Relaxed structures from a DFT study of the reaction Si-H + NH3 → Si-NH2 + H2 of one molecule with one Si-H bond in silicon-rich hydrogenated amorphous silicon nitride (SiN:H) with 13% H (modelled as Si52N56H16)

They can include metastable forms, forms that only their symmetry keeps from distorting, and reference structures, such as a clean host or a free molecule. Many lattices were held, and may come from another functional. Learned potentials proposed many of the starting structures, and made any amorphous part.

A cell of the film after the reaction, with the volatile product taken out (17 H, 57 N and 52 Si atoms), relaxed in r2SCAN+rVV10:
126
Lattice="11.4863 -0.1544 0.0192 -0.1547 11.3908 0.1011 0.0189 0.1016 11.1727" pbc="T T T"
Si 7.884 2.142 0.033
H 4.103 7.891 0.142
H 3.7 11.123 0.211
N 4.773 5.481 0.302
Si 7.381 6.812 0.252
Si 5.033 3.73 0.522
Si 2.099 3.133 0.631
N 4.426 10.557 0.635
H 7.664 5.469 0.783
N 8.941 10.354 0.843
N 1.514 1.535 1.022
Si 0.836 9.943 0.981
N -0.066 6.578 1.105
Si 4.732 7.023 1.167
Si 9.412 8.787 1.327
N 6.357 7.527 1.48
N 7.893 1.386 1.564
Si 10.416 5.112 1.787
N 11.07 8.905 1.756
Si 8.002 11.123 2.073
N 4.754 3.343 2.185
N 2.02 3.839 2.164
Si 4.924 10.756 2.249
Si 0.351 7.657 2.394
N 6.565 10.207 2.375
N 1.746 10.56 2.364
H 7.521 3.724 2.476
Si 1.789 0.847 2.675
H 8.224 5.292 2.656
Si 4.83 1.652 2.83
N 1.996 7.905 2.813
N 8.645 8.319 2.788
Si 6.938 8.561 2.772
Si 3.491 4.362 2.931
N 9.157 5.603 2.912
Si 7.762 2.354 2.963
Si 0.506 4.071 2.971
Si 3.38 6.78 2.954
H 8.792 11.113 3.316
N 3.244 1.327 3.62
Si 2.321 9.489 3.566
N 4.075 9.755 3.552
N 6.313 1.813 3.752
Si 9.329 7.071 3.803
N 11.05 7.098 3.858
N 0.524 0.936 3.963
N 9.159 2.241 3.971
Si 10.929 2.201 4.128
N 1.134 4.842 4.418
N 6.413 8.308 4.385
N 4.024 7.162 4.505
Si 4.794 8.713 4.725
H 8.941 2.736 4.843
H 6.644 5.747 4.852
Si 2.64 3.975 5.006
Si 0.406 6.293 4.976
N 1.42 9.787 5.128
Si 3.173 1.728 5.349
Si 6.356 2.006 5.432
N 8.692 7.247 5.414
Si 6.991 7.058 5.465
Si 0.735 11.352 5.503
N 10.978 2.713 5.81
H 6.824 3.378 5.772
N 1.628 7.159 5.762
Si 3.28 6.607 5.94
H 7.348 1.04 5.959
N 4.789 1.602 6.011
N 10.689 5.752 6.161
N 3.18 4.928 6.303
N 2.141 0.753 6.374
N 4.636 9.077 6.425
Si 1.143 8.615 6.455
N 10.818 11.223 6.622
Si 11.245 4.223 6.74
Si 9.824 7.149 6.736
H 5.067 9.95 6.731
N 10.914 8.487 6.917
Si 10.788 1.492 6.996
N 6.403 7.06 7.126
Si 4.733 7.595 7.365
Si 1.907 5.021 7.497
Si 4.987 1.315 7.71
H 7.579 11.253 7.82
H 10.385 4.077 7.916
H 8.428 4.241 7.895
Si 10.777 9.948 7.905
Si 2.03 1.198 8.092
N 9.499 1.794 8.116
N 1.921 8.616 8.071
H 4.965 11.262 8.111
N 0.531 2.033 8.156
N 6.465 2.089 8.237
N 7.593 4.655 8.305
N 9.01 7.129 8.289
Si 7.922 1.13 8.44
N 3.568 1.972 8.384
Si 7.448 6.387 8.372
Si 2.325 6.989 8.664
N 2.147 4.131 8.943
N 4.955 4.443 8.985
N 4.078 7.155 8.966
Si 6.451 3.62 9.06
Si 1.255 9.809 9.179
Si 10.778 2.143 9.332
Si 3.604 3.401 9.305
N 9.587 9.838 9.255
N 1.904 0.07 9.468
Si 9.648 8.053 9.672
Si 5.036 6.003 9.814
N 6.641 6.684 9.86
N 1.256 6.347 9.952
N 8.102 0.865 10.128
N 10.989 3.657 10.102
Si 1.083 4.59 10.206
H 8.984 5.169 10.325
N 10.799 0.843 10.451
Si 9.285 11.133 10.486
Si 0.239 7.485 10.706
N 6.503 3.233 10.824
N 1.18 8.996 10.756
Si 0.915 0.556 10.932
N 3.649 3.101 10.992
Si 9.582 4.05 11.086
N 8.808 7.874 11.186
H 4.633 9.825 11.262

A cell of the film with the gas or its products, at a minimum along the reaction's path (19 H, 57 N and 52 Si atoms), relaxed in r2SCAN+rVV10:
128
Lattice="11.4863 -0.1544 0.0192 -0.1547 11.3908 0.1011 0.0189 0.1016 11.1727" pbc="T T T"
Si 7.875 2.191 0.068
H 4.122 7.997 0.11
Si 7.369 6.863 0.233
N 4.748 5.543 0.277
Si 5.014 3.795 0.515
Si 2.089 3.17 0.599
H 7.665 5.516 0.74
N 8.925 10.422 0.823
Si 0.826 9.981 0.939
N 1.514 1.571 0.99
H 4.19 10.25 0.969
N -0.084 6.62 1.073
Si 4.713 7.096 1.129
Si 9.393 8.857 1.303
N 6.345 7.546 1.478
N 7.858 1.458 1.593
N 11.058 8.95 1.72
Si 10.389 5.161 1.754
Si 7.952 11.195 2.047
N 1.99 3.892 2.124
N 4.721 3.39 2.165
Si 4.832 10.72 2.22
N 6.502 10.251 2.252
N 1.749 10.582 2.318
H 7.55 3.75 2.418
Si 0.336 7.699 2.358
Si 1.788 0.869 2.635
Si 4.785 1.652 2.742
H 8.213 5.298 2.676
Si 6.914 8.635 2.723
N 1.98 7.933 2.797
N 8.62 8.377 2.756
Si 0.469 4.099 2.93
Si 3.456 4.401 2.902
N 9.141 5.656 2.891
Si 3.375 6.823 2.926
Si 7.733 2.439 3.08
H 8.696 11.06 3.303
Si 2.282 9.518 3.547
N 3.232 1.35 3.569
N 4.022 9.803 3.571
N 6.213 1.75 3.685
Si 9.313 7.132 3.765
N 11.033 7.151 3.823
N 0.552 0.954 3.932
N 9.227 2.033 3.902
Si 10.938 2.194 4.075
N 1.09 4.875 4.383
N 6.403 8.477 4.367
N 4.042 7.195 4.481
H 7.51 3.348 4.581
H 6.714 6.011 4.629
Si 4.767 8.777 4.719
H 8.962 2.16 4.879
Si 0.377 6.335 4.936
Si 2.574 3.985 4.963
N 1.396 9.814 5.102
H 6.006 4.786 5.179
Si 3.184 1.735 5.305
Si 6.286 2.374 5.262
Si 7.01 7.24 5.422
N 8.701 7.351 5.388
Si 0.734 11.388 5.477
N 1.61 7.192 5.722
N 10.977 2.735 5.765
N 4.802 1.649 5.947
N 5.873 4.068 5.905
Si 3.254 6.643 5.899
H 7.362 1.727 6.039
N 10.662 5.797 6.125
N 2.146 0.775 6.343
H 4.935 4.22 6.319
N 3.142 4.954 6.257
Si 1.13 8.649 6.429
N 4.6 9.111 6.419
H 6.576 4.318 6.639
N 10.818 11.263 6.6
Si 11.215 4.254 6.683
Si 9.82 7.2 6.713
H 4.963 10.007 6.744
N 10.91 8.527 6.905
Si 10.79 1.533 6.971
N 6.384 7.086 7.065
Si 4.702 7.625 7.335
Si 1.87 5.056 7.466
H 7.704 -0.022 7.635
Si 4.999 1.375 7.64
H 10.361 4.111 7.865
Si 10.774 9.994 7.886
H 8.484 4.327 8.036
N 1.915 8.65 8.037
Si 2.035 1.238 8.055
N 9.502 1.842 8.095
N 0.535 2.079 8.125
H 4.977 11.326 8.06
N 7.553 4.699 8.239
N 3.571 2.025 8.334
N 6.44 2.155 8.265
Si 7.43 6.452 8.345
N 8.991 7.179 8.262
Si 7.91 1.208 8.424
Si 2.303 7.024 8.632
N 2.141 4.176 8.911
N 4.059 7.186 8.93
N 4.951 4.494 8.956
Si 6.44 3.663 9.1
Si 1.255 9.85 9.147
N 9.575 9.892 9.229
Si 10.781 2.185 9.305
Si 3.596 3.44 9.275
N 1.901 0.11 9.425
Si 9.63 8.112 9.65
Si 5.019 6.055 9.793
N 6.624 6.742 9.831
N 1.236 6.386 9.92
N 8.094 0.931 10.114
N 10.976 3.705 10.069
Si 1.071 4.628 10.176
H 8.96 5.196 10.278
N 10.805 0.886 10.421
Si 9.277 11.194 10.468
Si 0.22 7.527 10.674
N 1.171 9.03 10.72
N 6.503 3.31 10.841
Si 0.925 0.595 10.893
N 3.644 3.156 10.962
Si 9.568 4.091 11.059
N 8.787 7.937 11.161

A cell of the film with the gas or its products, at a minimum along the reaction's path (19 H, 57 N and 52 Si atoms), relaxed in r2SCAN+rVV10:
128
Lattice="11.4863 -0.1544 0.0192 -0.1547 11.3908 0.1011 0.0189 0.1016 11.1727" pbc="T T T"
H 4.085 8.054 0.126
Si 7.311 6.921 0.239
N 4.695 5.595 0.289
Si 4.97 3.845 0.501
Si 2.046 3.228 0.604
H 7.598 5.562 0.729
N 8.876 10.46 0.813
Si 0.775 10.037 0.947
N 1.466 1.629 0.994
H 4.138 10.336 0.974
N 11.351 6.519 1.099
Si 4.664 7.147 1.146
Si 9.346 8.895 1.309
N 7.815 1.485 1.532
N 6.298 7.59 1.498
N 11.007 9.004 1.734
Si 10.359 5.205 1.775
Si 7.896 11.218 2.015
N 1.966 3.939 2.136
N 4.705 3.444 2.163
Si 4.777 10.78 2.235
N 6.449 10.295 2.268
N 1.699 10.642 2.326
Si 0.281 7.749 2.368
Si 1.737 0.93 2.641
H 7.457 3.784 2.571
H 8.145 5.427 2.58
Si 6.859 8.671 2.748
Si 4.758 1.743 2.753
N 1.924 7.989 2.8
N 8.571 8.433 2.771
Si 3.432 4.459 2.914
N 9.077 5.704 2.879
Si 3.324 6.883 2.941
Si 7.718 2.396 2.983
Si 0.448 4.149 2.956
H 8.635 11.166 3.286
N 3.199 1.409 3.582
Si 2.228 9.571 3.555
N 3.97 9.861 3.579
N 6.233 1.829 3.706
Si 9.254 7.174 3.771
N 10.976 7.181 3.831
N 0.479 1.012 3.926
N 9.132 2.192 3.928
Si 10.863 2.262 4.09
N 1.078 4.915 4.405
N 6.342 8.491 4.378
N 3.965 7.273 4.494
H 6.471 5.991 4.737
Si 4.713 8.835 4.738
H 8.817 2.695 4.795
Si 0.338 6.372 4.947
Si 2.606 4.041 4.99
H 6.895 4.103 4.974
N 1.333 9.869 5.103
Si 6.221 1.018 5.186
H 6.116 10.935 5.166
Si 3.15 1.769 5.328
H 8.351 4.74 5.335
Si 0.819 0.051 5.373
Si 6.902 7.219 5.438
N 8.61 7.33 5.387
N 7.735 3.95 5.53
N 1.556 7.242 5.734
N 10.933 2.795 5.77
Si 3.21 6.693 5.917
H 7.412 1.392 5.958
N 4.762 1.509 5.977
N 10.609 5.836 6.127
N 2.068 0.833 6.34
N 3.119 5.013 6.282
Si 1.066 8.698 6.429
N 4.532 9.165 6.44
N 10.902 -0.074 6.492
H 7.439 4.042 6.503
Si 11.182 4.303 6.697
Si 9.75 7.24 6.712
H 4.916 10.047 6.775
N 10.838 8.577 6.89
Si 10.73 1.589 6.965
N 6.323 7.156 7.105
Si 4.643 7.679 7.357
Si 1.835 5.111 7.468
H 7.658 -0.005 7.689
Si 4.97 1.432 7.691
H 10.323 4.16 7.876
Si 10.709 10.044 7.877
Si 1.981 1.297 8.05
N 1.842 8.703 8.04
H 5.132 0.011 8.1
N 9.453 1.894 8.096
N 0.48 2.132 8.121
N 6.423 2.237 8.226
H 8.502 4.449 8.21
N 3.523 2.104 8.303
N 8.935 7.24 8.269
Si 7.867 1.261 8.412
N 7.551 4.79 8.355
Si 7.366 6.525 8.371
Si 2.244 7.079 8.637
N 2.088 4.231 8.918
N 4.906 4.564 8.969
N 3.99 7.25 8.951
Si 6.397 3.74 9.076
Si 1.194 9.909 9.146
N 9.519 9.94 9.229
Si 10.733 2.234 9.304
Si 3.552 3.51 9.268
N 1.852 0.17 9.424
Si 9.578 8.162 9.653
Si 4.96 6.124 9.806
N 1.178 6.44 9.925
N 6.552 6.841 9.851
N 8.045 0.978 10.102
N 10.932 3.749 10.076
Si 1.023 4.684 10.182
H 8.954 5.28 10.329
N 10.754 0.936 10.423
Si 9.229 11.241 10.457
Si 0.166 7.581 10.68
N 1.11 9.09 10.723
N 6.448 3.35 10.825
Si 0.877 0.651 10.897
N 3.597 3.206 10.958
Si 9.537 4.141 11.075
Si 7.847 2.352 11.19
N 8.739 7.981 11.171

A cell of the film with the gas or its products, at a minimum along the reaction's path (19 H, 57 N and 52 Si atoms), relaxed in r2SCAN+rVV10:
128
Lattice="11.4863 -0.1544 0.0192 -0.1547 11.3908 0.1011 0.0189 0.1016 11.1727" pbc="T T T"
H 4.121 8.012 0.128
Si 7.344 6.839 0.229
N 4.714 5.541 0.279
Si 4.986 3.791 0.513
Si 2.054 3.188 0.621
H 7.635 5.487 0.739
N 8.883 10.396 0.786
N 1.475 1.591 1.01
Si 0.791 10.005 0.962
H 4.104 10.352 0.996
N 11.38 6.486 1.099
Si 4.689 7.087 1.139
Si 9.367 8.84 1.298
N 7.755 1.406 1.515
N 6.33 7.504 1.493
N 11.024 8.964 1.739
Si 10.378 5.179 1.767
Si 7.871 11.136 1.965
N 4.733 3.392 2.178
N 1.97 3.884 2.159
N 6.439 10.209 2.217
N 1.711 10.61 2.346
Si 4.789 10.739 2.251
Si 0.315 7.713 2.37
H 8.173 5.441 2.579
Si 1.776 0.902 2.66
H 7.762 3.691 2.668
Si 6.877 8.607 2.728
Si 4.821 1.685 2.789
N 1.958 7.953 2.805
N 8.591 8.386 2.758
Si 3.449 4.399 2.931
N 9.113 5.683 2.886
Si 3.353 6.831 2.941
Si 7.792 2.267 3.005
Si 0.455 4.138 2.971
H 8.603 11.029 3.23
N 3.245 1.367 3.603
Si 2.25 9.536 3.566
N 3.992 9.818 3.588
N 6.302 1.767 3.748
Si 9.298 7.155 3.778
N 11.018 7.154 3.835
N 9.208 1.875 3.906
N 0.537 1.005 3.959
Si 10.9 2.238 4.124
N 1.096 4.883 4.422
N 6.379 8.483 4.376
H 9 1.049 4.477
N 4.015 7.213 4.493
H 6.685 6.012 4.655
Si 4.744 8.788 4.734
H 6.198 4.575 4.944
Si 2.64 3.999 4.998
Si 0.378 6.35 4.957
N 1.361 9.843 5.115
H 8.684 4.511 5.258
Si 3.173 1.713 5.358
Si 6.123 2.229 5.375
N 5.676 3.864 5.444
Si 6.983 7.232 5.435
N 8.68 7.369 5.394
Si 0.695 11.414 5.491
H 8.224 4.073 5.648
N 1.599 7.228 5.736
N 10.959 2.774 5.793
Si 3.24 6.66 5.92
N 4.771 1.399 6.032
H 7.412 1.826 5.975
N 10.659 5.829 6.142
H 5.269 4.267 6.286
N 3.112 4.987 6.298
N 2.09 0.786 6.375
Si 1.107 8.675 6.445
N 4.583 9.133 6.432
N 10.759 11.294 6.593
Si 11.195 4.288 6.716
Si 9.798 7.22 6.719
H 4.959 10.028 6.744
N 10.884 8.553 6.909
Si 10.752 1.566 6.981
N 6.367 7.107 7.081
Si 4.689 7.644 7.349
Si 1.844 5.084 7.488
H 7.684 -0.002 7.584
Si 4.953 1.299 7.751
H 10.32 4.144 7.883
H 8.363 4.281 7.854
Si 10.739 10.016 7.883
Si 1.988 1.254 8.081
N 9.464 1.868 8.102
N 0.492 2.092 8.144
N 1.883 8.678 8.058
N 6.4 2.149 8.246
N 3.53 2.034 8.35
N 7.546 4.703 8.291
Si 7.41 6.434 8.344
N 8.967 7.185 8.263
H 4.929 11.283 8.297
Si 7.88 1.217 8.395
Si 2.282 7.049 8.648
N 2.102 4.189 8.929
N 4.038 7.208 8.945
N 4.906 4.502 8.956
Si 6.399 3.678 9.053
Si 1.219 9.877 9.163
N 9.539 9.893 9.219
Si 10.741 2.203 9.32
Si 3.558 3.455 9.287
N 1.86 0.133 9.453
Si 9.603 8.109 9.646
Si 4.989 6.058 9.794
N 6.6 6.729 9.834
N 1.218 6.407 9.94
N 8.05 0.914 10.082
N 10.95 3.714 10.092
Si 1.043 4.649 10.196
H 8.942 5.208 10.3
N 10.757 0.897 10.432
Si 9.243 11.191 10.441
Si 0.197 7.547 10.682
N 1.132 9.058 10.737
N 6.457 3.305 10.812
Si 0.881 0.616 10.917
N 3.606 3.162 10.977
Si 9.541 4.099 11.074
Si 7.843 2.291 11.18
N 8.764 7.915 11.162

A cell of the film after the reaction, with the volatile product taken out (17 H, 57 N and 52 Si atoms), relaxed in r2SCAN+rVV10:
126
Lattice="11.4863 -0.1544 0.0192 -0.1547 11.3908 0.1011 0.0189 0.1016 11.1727" pbc="T T T"
H 4.099 8.022 0.124
Si 7.316 6.858 0.237
N 4.692 5.554 0.283
Si 4.967 3.805 0.51
Si 2.034 3.195 0.617
H 7.607 5.5 0.731
N 8.858 10.409 0.796
N 1.454 1.597 1.001
Si 0.767 10.009 0.959
H 4.085 10.334 0.988
N 11.355 6.495 1.1
Si 4.664 7.102 1.141
Si 9.339 8.853 1.307
N 7.747 1.422 1.516
N 6.303 7.518 1.503
N 10.998 8.975 1.74
Si 10.348 5.19 1.759
Si 7.85 11.155 1.978
N 4.713 3.407 2.178
N 1.946 3.885 2.16
N 6.416 10.224 2.224
Si 4.762 10.745 2.24
N 1.685 10.618 2.343
Si 0.28 7.724 2.373
H 7.706 3.715 2.619
H 8.144 5.427 2.58
Si 1.746 0.91 2.652
Si 6.851 8.622 2.738
Si 4.789 1.687 2.78
N 1.924 7.965 2.805
N 8.563 8.394 2.767
Si 3.425 4.417 2.918
N 9.082 5.688 2.873
Si 3.318 6.848 2.937
Si 7.761 2.305 2.995
Si 0.422 4.14 2.957
H 8.58 11.044 3.244
N 3.212 1.381 3.587
Si 2.223 9.547 3.565
N 3.965 9.831 3.586
N 6.267 1.769 3.713
Si 9.257 7.148 3.779
N 10.979 7.162 3.836
N 9.177 1.899 3.894
N 0.513 1.015 3.957
Si 10.866 2.246 4.119
N 1.061 4.901 4.401
N 6.346 8.485 4.381
H 8.94 1.129 4.528
N 3.974 7.231 4.489
H 6.539 5.997 4.711
Si 4.711 8.798 4.733
H 6.527 4.319 4.836
Si 2.572 4.025 4.988
Si 0.338 6.358 4.956
N 1.336 9.849 5.116
Si 3.123 1.77 5.323
Si 6.28 2.064 5.383
Si 6.927 7.221 5.441
N 8.627 7.34 5.394
N 6.825 3.653 5.538
Si 0.681 11.426 5.49
N 1.564 7.224 5.736
N 10.924 2.779 5.79
Si 3.215 6.663 5.917
H 7.264 1.124 5.965
N 4.73 1.615 5.986
N 10.618 5.824 6.14
N 3.105 4.986 6.282
N 2.086 0.808 6.362
H 7.003 4.119 6.425
Si 1.073 8.675 6.44
N 4.547 9.143 6.431
N 10.747 11.3 6.594
Si 11.167 4.29 6.711
Si 9.757 7.218 6.716
H 4.942 10.028 6.749
N 10.845 8.554 6.899
Si 10.732 1.571 6.981
N 6.332 7.133 7.099
Si 4.653 7.655 7.352
Si 1.831 5.081 7.476
Si 4.931 1.38 7.689
H 7.523 11.334 7.785
H 10.317 4.147 7.897
Si 10.712 10.018 7.88
Si 1.975 1.262 8.075
N 9.445 1.867 8.103
N 0.476 2.099 8.14
H 8.45 4.362 8.057
N 1.849 8.676 8.052
H 4.92 11.337 8.132
N 6.407 2.172 8.212
N 7.526 4.733 8.281
N 8.939 7.198 8.27
Si 7.864 1.21 8.408
N 3.512 2.044 8.361
Si 7.374 6.473 8.356
Si 2.251 7.048 8.642
N 2.084 4.198 8.926
N 4.002 7.215 8.947
N 4.894 4.516 8.963
Si 6.385 3.692 9.053
Si 1.193 9.877 9.157
N 9.519 9.902 9.225
Si 10.724 2.202 9.318
Si 3.542 3.47 9.287
N 1.839 0.133 9.442
Si 9.578 8.121 9.653
Si 4.963 6.074 9.798
N 6.565 6.765 9.845
N 1.184 6.41 9.932
N 8.033 0.931 10.095
N 10.929 3.715 10.091
Si 1.02 4.654 10.191
H 8.92 5.212 10.292
N 10.74 0.9 10.431
Si 9.221 11.199 10.451
Si 0.17 7.553 10.681
N 1.107 9.061 10.734
N 6.44 3.312 10.807
Si 0.864 0.618 10.909
N 3.587 3.176 10.977
Si 9.521 4.105 11.071
Si 7.828 2.303 11.185
N 8.739 7.928 11.169

A cell of the film after the reaction, with the volatile product taken out (17 H, 57 N and 52 Si atoms), relaxed in r2SCAN+rVV10:
126
Lattice="11.4863 -0.1544 0.0192 -0.1547 11.3908 0.1011 0.0189 0.1016 11.1727" pbc="T T T"
H 4.088 8.002 0.114
Si 7.316 6.859 0.237
N 4.701 5.542 0.282
Si 4.966 3.79 0.5
Si 2.038 3.182 0.602
H 7.603 5.505 0.74
N 8.876 10.407 0.819
Si 0.773 9.991 0.948
N 1.451 1.586 0.993
H 4.153 10.286 0.987
N 11.356 6.473 1.098
Si 4.667 7.097 1.136
Si 9.347 8.842 1.308
N 7.825 1.436 1.526
N 6.301 7.542 1.489
N 11.008 8.956 1.732
Si 10.353 5.161 1.764
Si 7.907 11.173 2.03
N 1.96 3.897 2.131
N 4.695 3.389 2.16
Si 4.791 10.735 2.248
N 6.461 10.249 2.276
N 1.696 10.6 2.328
Si 0.286 7.705 2.368
H 7.438 3.753 2.505
Si 1.726 0.889 2.639
H 8.155 5.344 2.621
Si 6.866 8.622 2.742
Si 4.756 1.679 2.769
N 1.93 7.949 2.799
N 8.575 8.382 2.77
Si 0.444 4.113 2.945
Si 3.43 4.411 2.905
N 9.086 5.659 2.878
Si 3.326 6.837 2.932
Si 7.699 2.372 2.95
H 8.661 11.144 3.293
N 3.182 1.368 3.579
Si 2.232 9.532 3.556
N 3.977 9.819 3.586
N 6.236 1.77 3.688
Si 9.26 7.123 3.775
N 10.981 7.144 3.83
N 0.463 0.972 3.928
N 9.115 2.244 3.923
Si 10.865 2.236 4.092
N 1.07 4.887 4.391
N 6.352 8.451 4.378
N 3.977 7.219 4.486
H 6.535 5.951 4.724
Si 4.72 8.781 4.731
H 8.853 2.768 4.771
H 6.585 4.266 4.907
Si 0.341 6.34 4.947
Si 2.578 4.016 4.978
N 1.335 9.829 5.105
Si 3.108 1.762 5.313
Si 6.28 1.991 5.364
Si 6.927 7.187 5.439
N 8.627 7.307 5.391
Si 0.66 11.399 5.475
N 6.925 3.558 5.552
N 1.565 7.207 5.73
N 10.918 2.755 5.774
H 7.228 1.019 5.942
Si 3.217 6.651 5.912
N 4.717 1.612 5.973
N 10.623 5.8 6.132
N 2.067 0.797 6.341
N 3.115 4.972 6.274
Si 1.072 8.657 6.432
N 4.56 9.127 6.43
H 7.086 3.988 6.463
N 10.745 11.27 6.597
Si 11.177 4.265 6.7
Si 9.759 7.193 6.713
H 4.971 10.006 6.747
N 10.846 8.53 6.897
Si 10.719 1.542 6.965
N 6.334 7.107 7.097
Si 4.657 7.638 7.35
Si 1.837 5.066 7.465
Si 4.924 1.364 7.675
H 7.515 11.302 7.799
H 10.321 4.122 7.881
Si 10.711 9.995 7.88
N 1.853 8.659 8.043
Si 1.964 1.248 8.057
N 9.435 1.845 8.091
N 0.466 2.086 8.123
H 8.469 4.351 8.102
H 4.91 11.319 8.107
N 6.401 2.146 8.213
N 3.504 2.029 8.344
N 7.53 4.709 8.284
N 8.942 7.176 8.269
Si 7.857 1.182 8.412
Si 7.376 6.452 8.356
Si 2.252 7.032 8.636
N 2.084 4.182 8.913
N 4.004 7.196 8.943
N 4.899 4.498 8.958
Si 6.386 3.668 9.053
Si 1.192 9.858 9.149
N 9.521 9.885 9.232
Si 10.717 2.188 9.304
Si 3.542 3.453 9.272
N 1.833 0.12 9.428
Si 9.581 8.104 9.653
Si 4.968 6.059 9.796
N 6.569 6.754 9.842
N 1.185 6.393 9.924
N 8.036 0.916 10.102
N 10.925 3.704 10.073
Si 1.019 4.636 10.177
H 8.928 5.219 10.298
N 10.74 0.89 10.423
Si 9.224 11.185 10.461
Si 0.172 7.533 10.68
N 1.113 9.042 10.726
N 6.442 3.289 10.807
Si 0.863 0.604 10.898
N 3.589 3.16 10.961
Si 9.525 4.099 11.062
Si 7.846 2.298 11.18
N 8.741 7.924 11.169

A cell of the film with the gas or its products, at a minimum along the reaction's path (19 H, 57 N and 52 Si atoms), relaxed in r2SCAN+rVV10:
128
Lattice="10.9977 -0.0205 -0.093 -0.0211 11.4647 -0.0557 -0.0921 -0.0551 11.6884" pbc="T T T"
N 9.909 7.24 -0.031
N 7.256 10.8 -0.025
Si 2.063 4.755 0.125
N 1.211 1.172 0.289
Si 5.202 3.775 0.328
N 3.034 8.488 0.274
Si 8.884 11.176 0.377
Si 5.891 11.424 0.834
N 8.884 1.4 0.933
Si 7.469 5.689 0.925
Si 7.818 2.799 1.004
Si 8.851 8.235 0.991
Si 4.607 8.608 0.969
H 4.466 2.751 1.11
N 8.694 4.33 1.082
Si 1.588 8.342 1.235
N 0.991 9.989 1.22
N 5.8 5.161 1.299
N 3.07 4.824 1.649
N 9.324 9.851 1.595
N 4.939 10.192 1.637
Si 1.124 1.589 1.963
N 8.032 7.005 2.01
N 0.797 3.339 2.107
Si 10.185 4.156 2.156
Si 4.482 5.794 2.209
N 4.366 7.539 2.342
Si 10.807 10.292 2.357
N 6.924 2.651 2.546
N 10.901 0.547 2.561
Si 9.447 1.37 2.583
Si 6.659 0.971 2.886
Si 2.23 3.961 2.941
N 10.311 5.713 2.881
N 1.645 7.781 2.86
Si 4.305 10.95 3.086
N 9.532 2.97 3.206
N 8.262 0.509 3.423
Si 8.719 6.277 3.441
Si 2.748 1.158 3.59
Si 3.214 8.123 3.581
Si 0.727 6.495 3.695
H 0.02 9.647 3.742
Si 7.951 3.322 3.801
N 7.586 4.991 3.923
N 4.636 5.443 3.882
N 3.093 2.828 4.048
N 1.826 5.219 3.98
N 3.583 9.707 4.035
N 5.552 0.364 4.099
H 6.75 8.294 4.502
Si 6.062 5.147 4.793
Si 3.214 5.695 4.835
N 9.013 7.183 4.913
N 2.317 0.358 5.13
Si 8.487 0.803 5.086
N 3.036 7.339 5.115
N 7.951 2.453 5.306
H 9.897 0.651 5.468
N 5.563 3.644 5.521
Si 3.845 3.236 5.625
Si 10.596 6.616 5.596
Si 7.461 7.609 5.61
Si 3.121 10.368 5.576
N 7.472 11.065 5.728
Si 5.876 0.116 5.814
H 9.516 9.62 5.751
H 10.296 5.197 5.967
H -0.018 10.618 6.04
N 6.487 6.261 6.07
H 0.708 2.182 6.154
N 3.282 4.768 6.212
Si 1.838 1.305 6.517
Si 6.765 2.888 6.463
N 4.584 10.655 6.464
Si 2.289 7.705 6.62
N 2.134 9.401 6.634
Si 8.458 10.069 6.644
N 6.104 1.428 6.948
N 3.274 2.2 6.918
N 0.662 7.19 6.978
N 7.625 8.608 6.994
Si 0.683 10.218 7.244
H 9.73 2.734 7.475
N 7.109 4.034 7.726
Si 3.954 5.356 7.673
Si 6.265 5.582 7.674
N 1.436 0.229 7.838
N 3.311 6.97 7.811
N 8.928 11.044 8.004
H 8.314 0.357 8.226
H 9.912 2.556 8.179
H 9.914 5.58 8.174
Si 4.605 10.55 8.241
H 7.949 3.942 8.292
N 10.702 9.269 8.322
Si 6.918 8.389 8.512
Si 5.646 1.171 8.592
Si 3.69 2.494 8.614
Si 0.072 7.589 8.586
N 9.811 6.432 8.72
N 5.263 8.964 8.692
N 3.525 4.177 8.88
H 8.819 6.625 8.875
N 6.838 6.705 8.945
Si 4.029 7.795 9.138
Si 2.528 -0.012 9.177
Si 9.451 10.055 9.302
H 6.839 1.309 9.472
N 7.998 9.079 9.672
N 2.695 1.645 9.75
H 0.263 2.665 10.026
N 1.071 7.547 10.017
N 4.535 6.396 10.15
N 1.801 10.382 10.275
Si 3.771 4.875 10.443
Si 2.357 8.716 10.353
H 6.777 2.835 10.497
Si 6.174 6.633 10.656
Si 1.499 2.393 10.824
H 9.259 6.902 10.848
N 9.991 10.806 10.791
Si 7.267 9.085 11.261
N 6.557 2.924 11.482
Si 0.487 6.797 11.523
N 5.801 8.207 11.486
Si 0.692 10.934 11.475
H 4.95 0.61 11.599
